Computed values

Task: estimate the r²SCAN result for VMoP2 (P3m1, no. 156) (remark: doubtful).
Answer: formation energy -0.77 eV/atom

Q: What does RPBE give for Mg10TlIn (C2, no. 5) (remark: doubtful: it includes the strain energy of another functional's geometry)?
A: The formation energy is -0.01 eV/atom.

Task: estimate the GGA-PBE result for Pr7Ni5In6Ge3 (P-6, no. 174).
Answer: formation energy -0.60 eV/atom

Task: estimate the PET-OMat-S (machine-learned potential) result for Ni4HCl (P2/m, no. 10).
Answer: formation energy 0.16 eV/atom

Task: estimate the GGA-PBE result for Pt2PdTiSi4 (Pm, no. 6).
Answer: formation energy -0.57 eV/atom

Task: estimate the GGA-PBEsol result for ZrN (P63/mmc, no. 194) (relaxed from P63mc).
Answer: formation energy -1.60 eV/atom
In experiments on ZrN (Fm-3m), the formation enthalpy is -365.3 kJ/mol (298.15 K).

Task: estimate the SevenNet-l3i5+D3(BJ) (machine-learned potential) result for ScGa2AlS6 (R3).
Answer: formation energy -1.11 eV/atom

Q: What does SCAN give for Hf2ZrCN2 (I4mm, no. 107) (remark: doubtful: it includes the strain energy of another functional's geometry)?
A: The formation energy is -1.74 eV/atom.

Q: What does DFT-LDA give for Ca2BiTaO6 (I4/m, no. 87)?
A: The formation energy is -2.76 eV/atom.

Q: What does r²SCAN give for ordered Sn0.25Si0.75O2 (Pmm2, no. 25)?
A: The formation energy is -2.48 eV/atom.

Q: What does rev-vdW-DF2 give for GeBiSb3Se7 (P3m1)?
A: The formation energy is -0.28 eV/atom.

Task: estimate the GGA-PBEsol result for Zr3CoNi4Si4 (Pm).
Answer: formation energy -0.81 eV/atom

Q: What does DFT-LDA give for TaCu5 (R-3c)?
A: The formation energy is 0.15 eV/atom.

Q: What does SevenNet-0 (machine-learned potential) give for Ca3ZnSe4 (Pm-3m)?
A: The formation energy is -1.57 eV/atom.

Task: estimate the PET-OMat-S (machine-learned potential) result for TiWIn6 (C2/m).
Answer: formation energy 0.26 eV/atom

Task: estimate the GGA-PBE result for Pt4SiGe3 (I4mm).
Answer: formation energy -0.43 eV/atom